Task: estimate the r2SCAN result for the (100) surface of SrRuPF in P4/nmm (14.0 Å film).
Answer: density of states within about 0.2 eV of the Fermi level 0.242 states/eV per atom